First-principles data

formula; space group; case; method; volume [Å³/atom]
trigonal Ca3 Cu4 Sr1; P3m1; +1% uniaxial strain along [1-100]; PET-OMAD-S (machine-learned potential); 26.9